Simulation summary

## PtNi3Al4 (I4/mmm), neutral Al vacancy, 32-atom cell, from the pure elements
r2SCAN+rVV10 results
defect formation energy: 2.47 eV

## Ba2ZrTiO6 (Fm-3m), neutral F interstitial defect (F_i), pure-element reservoirs, 30-atom supercell
HSE06 results
remark: doubtful: it includes the strain energy of another functional's geometry
defect formation energy: 0.67 eV